1. rearranged form of bare β-Si3N4(0001), recoil ejection of N from the surface, outward normal impulse on an outermost nitrogen atom bound to the surface via 2 silicon neighbors, 1.50 nm² simulation cell at 0 K: DFT-r2SCAN mean length of its N-Si bonds to the surface (before the kick) 1.65 Å, q_Bader of the kicked N (before the kick) -2.13 e, average Bader charge on the bonded Si neighbours prior to recoil 2.95 e